| formula | method | remark | log10 of the forward rate constant in s⁻¹ at 200 °C | log10 of the forward rate constant in s⁻¹ at 300 °C | log10 of the forward rate constant in s⁻¹ at 400 °C | log10 of the backward rate constant in site⁻¹ s⁻¹ at 300 °C and unit coverages | log10 of the fraction of gas-phase collisions with the surface that lead to reaction at 300 °C |
|---|---|---|---|---|---|---|---|
| the reaction CpH* → (Cp)* + H* on Mo(110) | harmonic transition-state theory on optB88-vdW//rev-vdW-DF2 | the same calculation in rev-vdW-DF2 missed its lab check on barriers | 11.2 | 11.6 | 11.9 | 4.7 | 0.0 |